{"compound": "tetragonal Ta2Ge", "space_group": "No. 139", "method": "r²SCAN+SOC", "cell volume per atom [A^3/atom]": 17.0}
{"compound": "cubic TaNi2In", "space_group": "No. 225", "method": "r²SCAN+rVV10", "E_form [eV per atom]": -0.21}